Simulation summary

[r2SCAN+rVV10//rev-vdW-DF2] an adlayer of atomic N on Al/Cu-terminated θ-CuAl2(101), 1.41 nm² cell (remark: not checked against measurements; the surface itself rearranges; lies above a mixture of thinner and denser layers in rev-vdW-DF2): mean formation energy per adsorbate (8.5 per nm², against N2(g)) = -1.14 eV
[RPBE//rev-vdW-DF2] adlayer of NiCp on Al-terminated Ni2Al3(10-11), 1.93 nm² cell (remark: not checked against measurements; lies above a mixture of thinner and denser layers in rev-vdW-DF2): mean formation energy per adsorbate (4.1 per nm², against Ni(s), CH4(g) and H2(g)) = 5.96 eV
[RPBE//rev-vdW-DF2] an adlayer of CH2CHCH2 on Al-terminated NiAl(100), 1.0 nm² cell (remark: not checked against measurements; a forced packing, past saturation): mean formation energy per adsorbate (7.0 per nm², against CH4(g) and H2(g)) = 3.83 eV
[r2SCAN+rVV10//rev-vdW-DF2] atomic-C-covered Al/Cu-terminated η2-CuAl(001) surface (axes b < c < a), 1.23 nm² cell (remark: not checked against measurements): mean formation energy per adsorbate (0.8 per nm², against CH4(g) and H2(g)) = 2.75 eV
[rev-vdW-DF2] adlayer of atomic Ir on Ir(100), 1.19 nm² cell (remark: not checked against measurements): mean formation energy per adsorbate (0.8 per nm², against Ir(s)) = 0.85 eV, mean formation energy per adsorbate (13.4 per nm², against Ir(s)) = -0.03 eV
[optB88-vdW//rev-vdW-DF2] Rh(100) slab with a CH3C adsorbate layer, 1.16 nm² cell (remark: the surface itself rearranges; a forced packing, past saturation): mean formation energy per adsorbate (13.8 per nm², against CH4(g) and H2(g)) = 2.93 eV
[r2SCAN+rVV10//rev-vdW-DF2] CH3O adlayer on Al-terminated D0_23 ZrAl3(110), 1.47 nm² cell (remark: not checked against measurements): mean formation energy per adsorbate (0.7 per nm², against CH4(g), H2O(g) and H2(g)) = -0.65 eV, mean formation energy per adsorbate (2.7 per nm², against CH4(g), H2O(g) and H2(g)) = -0.58 eV, mean formation energy per adsorbate (4.1 per nm², against CH4(g), H2O(g) and H2(g)) = -0.46 eV, mean formation energy per adsorbate (5.4 per nm², against CH4(g), H2O(g) and H2(g)) = -0.36 eV
[optB88-vdW//rev-vdW-DF2] an adlayer of Al(CH3) on Al/Ru-terminated RuAl(110), 1.01 nm² cell (remark: not checked against measurements; a forced packing, past saturation): mean formation energy per adsorbate (10.9 per nm², against Al(s), CH4(g) and H2(g)) = -0.57 eV, mean formation energy per adsorbate (11.8 per nm², against Al(s), CH4(g) and H2(g)) = -0.26 eV